Y2AsN (space group P4/mmm) | r2SCAN+rVV10 | V/N 19.8 Å³/atom
ILi3O (space group Pm-3m, cubic) | OFR2 | reciprocal of the direction-averaged inverse hole effective mass 0.939 m_0
CGe4Sn (space group I-4m2, tetragonal), -0.75% biaxial strain in the (001) plane | PET-OMAD-S (machine-learned potential) | strain energy per atom 0.784 meV atom⁻¹ | mean in-plane stress (negative in compression) -0.830 GPa
zinc-blende SiGe (space group F-43m) | r2SCAN | V/N 21.3 Å³/atom
Zn3Al5 (space group R-3m) | MACE-MPA-0 (machine-learned potential) (remark: without LO-TO splitting) | highest optical phonon frequency at Γ 285 cm-1
CaIn3Sc2 (space group P4/mmm, tetragonal) | PET-MAD-S 1.6 (machine-learned potential) | V/N 24.2 Å³/atom
I2KTl (space group R3m, rhombohedral), +1.5% uniaxial strain along [11-20] | HSE06 | computed energy band gap 3.60 eV
Na2LaBiTeS3 (space group Pm) | r2SCAN | ΔHf -1.42 eV/atom